Simulation summary

Calculations on tetragonal CuBe₅O₆ (space group P4₂/mmc) with r2SCAN+U yield a mass density of 3.81 g/cc and an energy above the convex hull of competing phases of 21 meV/atom.

Calculations on rhombohedral Cu₅As₂ (space group R3̄m) with GGA-PBEsol yield a mass density of 7.93 g/cc, an energy above the convex hull of competing phases of 78 meV/atom and a N(E_F) of 0.43 per eV per atom. In experiments on Cu5As2 (koutekite), the density is 8.437 g/cm³ (from X-ray cell).